Computed values

AlRuSc₂O₆ in #87 by DFT-PBE -> magnetization M 0.10 μB/atom